At the DFT (PBEsol) level, GaNbO4 (I-4m2) shows a static permittivity of 27.9.

At the DFT (PBEsol) level, ordered Rb₀.₅Cs₀.₅YS₂ (#187) shows a static permittivity of 12.1.

At the DFT (PBEsol) level, Zn2HfO4 (Imma) shows a static permittivity of 16.9.

At the r2SCAN+D3(BJ)-ATM level, Rb2Li2ThO4 (C2/m) (+2.25% biaxial strain in the (010) plane, other dimensions held) shows a static permittivity of 13.5.

At the DFT (PBEsol) level, NaLi₂AcP₂ (#164) ((0001) in-plane biaxial strain of -3%) (remark: doubtful) shows a static permittivity of 25.1.

At the DFT (PBEsol) level, ordered Al₀.₂₅Ga₀.₇₅OF (#187) shows a static permittivity of 11.0.

At the DFT (PBEsol) level, Zn2SnSiN4 (I-4) shows a static permittivity of 11.3.

At the DFT (PBEsol) level, YLu₃S₈ (#1) shows a static permittivity of 12.2.